When Ca3Ni2Ge3 (Cmcm, No. 63) is calculated with r²SCAN, the energy of formation is -0.6 eV per atom.

We ran r²SCAN on InHS2 (Pmn21) and found that its energy of formation is -0.5 eV per atom.

We ran r²SCAN on CaPb2O3 (Pmmm, No. 47) and found that its energy of formation is -1.6 eV per atom.

We ran r²SCAN on CsNi2S2 (I4/mmm, No. 139) and found that its energy of formation is -0.7 eV per atom.

We ran r²SCAN on MoSi2-type Au2Al (I4/mmm) and found that its energy of formation is -0.3 eV per atom. Experiment gives Au2Al (γ) a formation enthalpy of -104.7 kJ/mol.

When Nb3RhH (P42/mmc, No. 131) is calculated with r2SCAN+rVV10, the energy of formation is -0.3 eV per atom.

We ran r²SCAN on Li2Ge (Cmcm, No. 63) and found that its energy of formation is -0.3 eV per atom.

We ran r2SCAN+rVV10 on Y2C2Se (C2/m, No. 12) and found that its energy of formation is -1.2 eV per atom.

We ran PBEsol on tetragonal TiIr and found that its energy of formation is -0.8 eV per atom.

When Th3Ga (Cmcm, No. 63) is calculated with PBE, the energy of formation is -0.2 eV per atom.

We ran r²SCAN on AgTeS (P2/m, No. 10) and found that its energy of formation is 0.0 eV per atom.

We ran r²SCAN on ScBe5 (P6/mmm) and found that its energy of formation is -0.2 eV per atom.